Calculated properties

rev-vdW-DF2 run on atomic O adsorbed on Si-terminated IrSi(011) (axes b < a < c) precovered with 2.5 OH per nm², 1.57 nm² cell finished: net adsorbate charge (Bader partitioning of the electron density) = -1.29 e, change in work function due to adsorption = 0.31 eV, harmonic ν_max of the adsorbate = 702 cm-1